Computed values

Crystal, Symmetry, System, Functional, Remark, Result
hexagonal boron nitride, -, "Si–vacancy defect pair (Si_B–V_N), at the measured lattice, charge +1, spin 1/2, about C2 symmetry, nucleus: N with 3 B at 1.41 to 1.45 Å, 1.41 Å from the atom with the most spin, mean of 2 alike", PBEsol on HSE06 geometries, -, isotropic ¹⁴N hyperfine coupling a 11.5 MHz; axial ¹⁴N hyperfine coupling b (A∥ = a + 2b) 2.29 MHz; quadrupole coupling eQVzz/h of ¹⁴N -0.35 MHz; net spin on the atom (in its Voronoi cell) 0.030 electrons
wurtzite aluminum nitride, P6₃mc, "Al-site Sr (Sr_Al), charge +2, spin 3/2, about Cs symmetry, nucleus: N with 4 Al at 1.85 to 1.91 Å, 2.78 Å from the atom with the most spin, mean of 2 alike", hybrid DFT (HSE06), the ground state is unsure, isotropic ¹⁴N hyperfine coupling a 1.37 MHz; axial ¹⁴N hyperfine coupling b (A∥ = a + 2b) 1.13 MHz; net spin on the atom (in its Voronoi cell) 0.059 electrons; net s spin on the atom (in its PAW sphere) 0.002 electrons; net p spin on the atom (in its PAW sphere) 0.044 electrons